Calculated properties

PET-OMat-S (machine-learned potential) gives Au7Li [I4/mmm, No. 139] a compression modulus of 115 GPa.
HSE06 predicts that Zr2BiAs [R-3m] has a compression modulus of 104 GPa.
r2SCAN predicts that Fe2WCSn [P4/mmm] (on the lattice of Fe2CrCSn) has a compression modulus of 254 GPa.
PET-OMat-S (machine-learned potential) predicts that CoGe2 [C2/m] has a compression modulus of 120 GPa.
SevenNet-l3i5 (machine-learned potential) gives MgIr2Sn2 [Pmmn] a compression modulus of 122 GPa.
PBEsol gives CuIn2SbSe2 [I-4m2, No. 119] (constrained to the CuIn2AsSe2 lattice) a compression modulus of 76 GPa.
PBEsol predicts that Ni3Sb [I4/mmm, No. 139] has a compression modulus of 194 GPa.
SevenNet-0 (machine-learned potential) gives Nb3Cu [Cmmm, No. 65] a compression modulus of 140 GPa.
PBEsol predicts that SrHOBr [C2/m] has a compression modulus of 28 GPa.
Experiment gives Al2O3 (phase not stated) a bulk modulus of 257 GPa (ceramic, high purity). PBEsol predicts that Al2O3 [P63/mmc, No. 194] has a compression modulus of 222 GPa.
MACE-MPA-0 (machine-learned potential) gives Sn2BO3Br [P321, No. 150] a compression modulus of 30 GPa.
PBEsol predicts that Fe2AuPdNi4 [P4/mmm, No. 123] has a compression modulus of 208 GPa.
SevenNet-l3i5 (machine-learned potential) gives Zr4Ti4Ag3Hg [I4mm, No. 107] a compression modulus of 103 GPa.
MACE-MPA-0 (machine-learned potential) gives K2Zr2O5 [C2/m, No. 12] a compression modulus of 47 GPa.
MACE-MPA-0 (machine-learned potential) gives Zn2HgSSe2 [Cmc21, No. 36] a compression modulus of 54 GPa.
PET-OMat-S (machine-learned potential) predicts that Fe4RhPd3 [P4/mmm] has a compression modulus of 142 GPa.
BEEF-vdW predicts that TaRh [P4/mmm, No. 123] has a compression modulus of 233 GPa.
PET-MAD-S 1.6 (machine-learned potential) gives Ti2Pt3 [Immm, No. 71] a compression modulus of 184 GPa.
r²SCAN+D3(BJ) predicts that Ga2Sc2Se3Te3 [P2/m, No. 10] has a compression modulus of 31 GPa.
EAM (force field) gives TaNi5 [F-43m, No. 216] a compression modulus of 158 GPa.
SevenNet-0 (machine-learned potential) predicts that Ca2TaPt4Si3 [P-4m2, No. 115] has a compression modulus of 150 GPa.
PET-OMAD-S (machine-learned potential) predicts that Pb6SnSTe6 [R3m, No. 160] has a compression modulus of 42 GPa.
MACE-MPA-0 (machine-learned potential) gives RbAlHf2O6 [P4/mmm, No. 123] a compression modulus of 146 GPa.
SevenNet-0 (machine-learned potential) gives NbMoRu2Co4 [Cmmm, No. 65] a compression modulus of 228 GPa.